La<sub>4</sub>Co<sub>2</sub>Ag<sub>5</sub> (P2/m) / DFT (r2SCAN) / computed band gap E<sub>g</sub>: 0.00 eV
KCoRuP<sub>2</sub> (I-4m2) / hybrid DFT (HSE06) / computed band gap E<sub>g</sub>: 0.00 eV
Fe<sub>2</sub>HfSnO<sub>6</sub> (P1) / hybrid DFT (HSE06) / computed band gap E<sub>g</sub>: 2.58 eV
Ca<sub>2</sub>BiIrO<sub>6</sub> (R-3) / hybrid DFT (HSE06) / computed band gap E<sub>g</sub>: 1.19 eV
Mg<sub>3</sub>Pd<sub>4</sub>Ag (R-3m) / DFT (r2SCAN) / computed band gap E<sub>g</sub>: 0.00 eV
YPd2 (P6/mmm) / DFT (r2SCAN) / computed band gap E<sub>g</sub>: 0.00 eV
ZnRuSbO<sub>6</sub> (P4<sub>2</sub>nm) / hybrid DFT (HSE06) / computed band gap E<sub>g</sub>: 1.85 eV
TaFeAs (Pnma) / hybrid DFT (HSE06) / computed band gap E<sub>g</sub>: 0.00 eV
α-CoV<sub>2</sub>O<sub>6</sub> (C2/m) / hybrid DFT (HSE06) / computed band gap E<sub>g</sub>: 3.23 eV
BaTiO3 (C2/m) / hybrid DFT (HSE06) / computed band gap E<sub>g</sub>: 5.35 eV [expt.: BaTiO3 (P4mm): band gap = 3.3 eV]
KIO2Cl2 (Cmcm) / r2SCAN+rVV10 / computed band gap E<sub>g</sub>: 3.72 eV
K<sub>2</sub>IrH<sub>7</sub> (C2/c) / hybrid DFT (HSE06) / computed band gap E<sub>g</sub>: 5.18 eV